* Y2GeCl2, neutral antisite Cl on the Ge sublattice (Cl_Ge) in a sheet, simulation box of 45 atoms: r2SCAN meta-GGA work function 3.72 eV
* Zr5Ti3N8 in Cmm2, Hf incorporated on the Zr sublattice (Hf_Zr) (site 1 of 4), site fraction 1/10: DFT (PBEsol) electronic DOS in a window of about ±0.4 eV centered on the Fermi energy 0.371 states/eV per atom
* BaMgAuGa2 in Imm2, (1 0 0) face, t_film = 11.1 Å: HSE06 hybrid DFT electronic DOS in a window of about ±0.2 eV centered on the Fermi energy 0.547 states/eV per atom
* ZrRuRhGa in F-43m: DFT (PBEsol) B0 210 GPa